Simulation summary

Q: What does DFT (r2SCAN) give for Ni3TaSe4 (P-43m, No. 215)?
A: The lightness in the CIE L*a*b* color space is 56, the a* is -5, the yellowness (b*) is -13 and the C*_ab is 14.

Q: What does DFT (r2SCAN) give for Pd3Nd2Ge5 (Ibam, No. 72)?
A: The lightness in the CIE L*a*b* color space is 78, the a* is 1, the yellowness (b*) is 3 and the C*_ab is 3.

Q: What does DFT (r2SCAN) give for ZnRu4Y5 (P4/mmm, No. 123)?
A: The lightness in the CIE L*a*b* color space is 73, the a* is 1, the yellowness (b*) is 9 and the C*_ab is 9.

Task: estimate the DFT (r2SCAN) result for MoW2Ta6 (C2/m, No. 12).
Answer: lightness in the CIE L*a*b* color space 78, a* 1, yellowness (b*) 2 and C*_ab 2

Task: estimate the DFT (r2SCAN) result for RuNbTa4 (P4/mmm, No. 123).
Answer: lightness in the CIE L*a*b* color space 81, a* 1, yellowness (b*) 5 and C*_ab 5

Task: estimate the r2SCAN+rVV10 result for RuLa5Te2 (Pbam, No. 55).
Answer: lightness in the CIE L*a*b* color space 74, a* 0.00, yellowness (b*) 11 and C*_ab 11

Q: What does DFT (r2SCAN) give for AlMnCrV (F-43m, No. 216)?
A: The lightness in the CIE L*a*b* color space is 75, the a* is 1, the yellowness (b*) is -5 and the C*_ab is 5.

Q: What does DFT (r2SCAN) give for BaZn9Al4 (I4/mcm)?
A: The lightness in the CIE L*a*b* color space is 87, the a* is 1, the yellowness (b*) is -2 and the C*_ab is 3.

Q: What does DFT (r2SCAN) give for Mo2W3Nb2 (C2/m, No. 12)?
A: The lightness in the CIE L*a*b* color space is 80, the a* is 2, the yellowness (b*) is 0.00 and the C*_ab is 2.

Task: estimate the DFT (r2SCAN) result for Ni2TbP2 (I4/mmm, No. 139).
Answer: lightness in the CIE L*a*b* color space 72, a* 2, yellowness (b*) 1 and C*_ab 2

Q: What does DFT (r2SCAN) give for NbFeSn (F-43m)?
A: The lightness in the CIE L*a*b* color space is 75, the a* is 2, the yellowness (b*) is -1 and the C*_ab is 2.

Task: estimate the DFT (r2SCAN) result for SrPd3As (P4/nmm).
Answer: lightness in the CIE L*a*b* color space 76, a* -3, yellowness (b*) 6 and C*_ab 6